Simulation summary

With r2SCAN+rVV10, we obtain for the reaction GaCH3(g) + H* → GaH(CH3)* (insertion in a surface bond) at a surface N atom on H-terminated InN(000-1) (θ_H = 0.75 ML, cell area 1.30 nm²) a Ga-N distance at the transition state (a bond that the reaction forms) of 3.16 Å, a Ga-H distance at the transition state (a bond that the reaction forms) of 1.76 Å, a N-H distance at the transition state (a bond that the reaction breaks) of 1.57 Å and a lower bound on the transition state's imaginary frequency of 1120 cm-1.